Computed values

Formula	Symmetry	Case	Theory	Remark	Result
Al5NAs3Sb	Cm	-	HSE06 hybrid DFT	-	theoretical band gap 0.00 eV
Ba1 Bi1 Ca2 Pb1 S1 Sb1	No. 107	-	HSE06 hybrid DFT	-	density 5.444 g/cm³; mean distance to the nearest neighbour 2.911 Å; lattice constant a 5.225 Å; lattice constant c 17.59 Å; mean distance from Ba to its nearest neighbour 3.017 Å; mean distance from Pb to its nearest neighbour 3.070 Å
MgTiZn2	P4/mmm	Li substituting for Zn, 1 in 16	DFT (PBEsol)	-	substitution energy 0.72 eV
CoPt3	Pm-3m	Mo substituting for Pt, 1 in 24	r2SCAN meta-GGA	doubtful: it includes the strain energy of another functional's geometry	substitution energy -0.11 eV
As3 Ga1 In2 (110) surface	No. 20	17.0 Å thick	r2SCAN meta-GGA	-	ionization potential 4.89 eV
H4 I2 Mg1 O2	No. 12	substitutional Te on the I site (Te_{I}), 1-in-6 replacement	HSE06 hybrid DFT	-	substitution energy 2.35 eV
Ca3SiS	Imma	-	HSEsol	-	theoretical band gap 1.04 eV
Cd1 Cu2 S4 Si1 (100) surface	No. 121	5.4 Å thick	DFT-LDA	-	surface energy 0.97 J/m2
Ni2 Y3 Zn1	No. 123	neutral Y vacancy (V_{Y}) (next to 8 Ni and 6 Y), relative to the pure elements, supercell of 24 atoms	r2SCAN meta-GGA	-	formation energy 2.42 eV
Ag3 Cu1 Pd6 Sr2	No. 187	-	r2SCAN meta-GGA	-	volume 19.2 Å³/atom
Al4 As2 Ga1 Sb3 (010) surface	No. 8	8.4 Å thick	HSE06 hybrid DFT	-	ionization potential 5.41 eV
Ge1 Ni1 P3 (010) surface	No. 9	10.6 Å thick	PBEsol+DMFT	-	largest lasting moment of a d shell in the paramagnet 0.050 μB; largest instantaneous moment of a d shell 1.020 μB; mass enhancement of the quasiparticles 1.098